Crystal & Case & Theory & Distance from the Mo atom to its nearest neighbour, Se (charge +3) [Å] & Displacement of the Mo atom from the lattice site (charge +3) [Å] & Distance from the Mo atom to its nearest neighbour, Se (charge +2) [Å] & Displacement of the Mo atom from the lattice site (charge +2) [Å] & Distance from the Mo atom to its nearest neighbour, Se (charge +1) [Å] & Displacement of the Mo atom from the lattice site (charge +1) [Å] \\
\hline
rhombohedral Bi$_2$Se$_3$ & Bi-site Mo ($\mathrm{Mo_{Bi}}$) & r²SCAN+rVV10 & 2.43 & 0.05 & 2.48 & 0.09 & 2.56 & 0.22 \\